At the SevenNet-l3i5 (machine-learned potential) level, neutral antisite sulfur on the selenium sublattice (site 2 of 2) in Cd2SSe [P3m1] (relative to the pure elements, supercell of 32 atoms) shows a formation energy of -0.05 eV. According to revPBE, P substituting for N (site 2 of 3) in HfTiNbN3 [C2] (1 in 15) has a density of states within about 0.4 eV of the Fermi level of 0.384 states/eV per atom. According to PBE, L11 PtCu [R-3m] has a lattice constant a of 2.736 Å, a lattice constant c of 13.00 Å, a density of 15.29 g/cm³, a mean distance to the nearest neighbour of 2.681 Å and a shortest distance between two atoms of 2.681 Å. Experimentally, PtCu (R-3m) has a = 2.7, c = 12.9 Å (L1_1 (rhombohedral, ordered)). Experimentally, PtCu (hongshiite, R-3m) has a density of 15.75 g/cm³. At the PBE level, a (0001)-oriented surface of Na3As-type trisodium phosphide (thickness t = 4.4 Å) shows an ionization energy of 2.59 eV. According to optB88-vdW, the (001) surface of ε-FeSi [P213] (6.6 Å film) (remark: doubtful: it includes the strain energy of another functional's geometry) has a surface energy of 2.48 J/m². At the r2SCAN level, Ag4Br3Cl [Pm-3m] (remark: doubtful: it includes the strain energy of another functional's geometry) shows an energy of mixing from AgBr and AgCl in the Fm-3m structure of 4.247 meV/atom. According to r2SCAN, Mg3Zn5O8 [Cm] has a lattice constant a of 10.32 Å, a lattice constant b of 6.503 Å and a lattice constant c of 5.631 Å. At the r2SCAN+D3(BJ) level, a neutral phosphorus vacancy defect (4-fold site) in KCd4P3 [R-3m] (32-atom supercell at -3% equibiaxial strain parallel to (0001), pure elements as reservoirs) (remark: doubtful: it includes the strain energy of another functional's geometry) shows a formation energy of 1.78 eV. According to PBEsol, Al2ZrO5 [Cmcm] has an electron effective mass of 1.49 electron masses. According to EAM (force field), a (110)-oriented surface of copper (Cu) [Fm-3m] (thickness t = 5.0 Å) has a surface energy of 1.47 J/m². In experiments on Cu (Fm-3m), the mean surface energy is 1.67 J/m² (solid-vapour, used for boundary data at 1065 C). At the LDA level, a (010)-oriented surface of Al2GeSiO7 [Cm] (thickness t = 3.9 Å) (remark: doubtful: the cell's symmetry or starting geometry may have kept it from a lower structure) shows an electron affinity of 4.83 eV. According to r2SCAN, Sc3AlN4 [C2/m] has a shear modulus (Hill average) of 160.0 GPa, a Young's modulus (Hill average) of 386.6 GPa, a Poisson's ratio (Hill average) of 0.208, a longitudinal speed of sound in a polycrystal of 10.11 km/s, a transverse speed of sound in a polycrystal of 6.136 km/s and an elastic Debye temperature of 917.6 K. According to r2SCAN, zirconium-site tantalum in HfZr2N3 [P-3m1] (25% Ta-doped) has a density of states within about 0.4 eV of the Fermi level of 0.318 states/eV per atom. According to PBE, ScZr4AlN2 [P-6m2] has a density of states within about 0.4 eV of the Fermi level of 0.670 states/eV per atom. At the LDA level, L12 Ag3Au [Pm-3m] (remark: doubtful: it includes the strain energy of another functional's geometry) shows an energy of mixing from Au and Ag in the Fm-3m structure of -48.97 meV/atom. According to r2SCAN, a (11-20)-oriented surface of ScInO3 [R3c] (thickness t = 5.4 Å) has a surface energy of 1.52 J/m². At the LDA level, In3AlGa4As8 [Pm] shows a mean distance from Ga to its 4 nearest neighbours of 2.456 Å and a mean distance from Al to its 4 nearest neighbours of 2.450 Å. According to PBEsol, ZnSiS3 [Cc] has a shortest distance between two atoms of 2.049 Å. At the optB88-vdW level, a 2D sheet of HfZrS4 [P2/m] (thickness of 2 layers) shows a cleavage energy of 0.42 J/m². At the PBE level, the (100) surface of epsilon-Ti2N [P42/mnm] (12.3 Å film) (remark: doubtful: it includes the strain energy of another functional's geometry) shows a surface energy of 2.76 J/m². According to PBE+D3(BJ), nickel(II) chromate (NiCrO4) [C2/m] has a lattice constant a of 9.065 Å, a lattice constant b of 2.859 Å, a lattice constant c of 4.938 Å, a density of 4.615 g/cm³, a mean distance to the nearest neighbour of 1.898 Å and a β of the conventional cell of 100.7 °. At the PET-MAD-S 1.6+D3(BJ) (machine-learned potential) level, CdZnSSe [Pmc21] shows a volume of 23.5 Å³ per atom. At the PBE level, a (100)-oriented surface of IrCoNiSi6 [I4mm] (thickness t = 7.7 Å) shows a work function of 4.74 eV. According to EAM (force field), a (11-20)-oriented surface of NiCu3 [R-3m] (thickness t = 7.4 Å) has a surface energy of 2.41 J/m². At the PBEsol level, a neutral antimony vacancy defect in GaAlPSb [Cm] (-1.5% biaxial strain in the (10-10) plane of the ordered structure, 36-atom supercell) shows a mean outward shift of the defect site's first shell of neighbours of -0.370 Å and a largest shift of a host atom of 0.680 Å. According to PBE+D3(BJ), a neutral Se vacancy (site 2 of 6) in HfZr3S2Se6 [Pm] (24-atom cell) (remark: doubtful: the moment doesn't fit the electron count, so bands are partly filled on this k-mesh) has a net spin moment of the cell of 1.463 μB and a largest spin moment on one atom of 0.217 μB. At the RPBE level, t-zirconium(IV) oxide (remark: doubtful: it includes the strain energy of another functional's geometry) shows a formation energy of -3.26 eV per atom. When ZrO2 (monoclinic, P21/c) is measured, the formation enthalpy is -3.804 eV/atom. At the PET-OMat-S (machine-learned potential) level, a (110)-oriented surface of NaCl-type aluminium arsenide (thickness t = 13.0 Å) shows a surface energy of 0.67 J/m². According to LDA, a 2D sheet of zirconium(IV) telluride (ZrTe2) [P-3m1] (thickness of 4 layers) has a work function of 5.07 eV. According to PBEsol, a neutral tungsten vacancy defect in a sheet of tungsten(IV) sulfide (WS2) (supercell size: 36 atoms) has an electron affinity of 5.40 eV. At the MACE-MPA-0 (machine-learned potential) level, BaSr2Ca3Hg4 [Pm] shows a bulk modulus of 25 GPa. According to PBE, NiIn2 [I4/mcm] has a lowest optical phonon at the zone centre (negative if imaginary) of 81.18 cm⁻¹.